First-principles data

| Compound | Space group | System | Method | Vacuum work function [eV] |
|---|---|---|---|---|
| BiNb | I4₁md | (110)-oriented surface, 6.8 Å film | AM05 | 3.80 |